Computed values

crystal, space group, case, functional, quadrupole splitting (Ir) [mm/s], field gradient Vzz (Ir) [×10²¹ V/m²], field gradient's asymmetry (Ir)
WRh4Ir2, C2/m, 193Ir Mössbauer spectrum, r2SCAN meta-GGA, 0.77, 4.88, 0.42
ZnIr2Ca8, Cm, 193Ir Mössbauer spectrum, r2SCAN meta-GGA, -1.13, -7.23, 0.28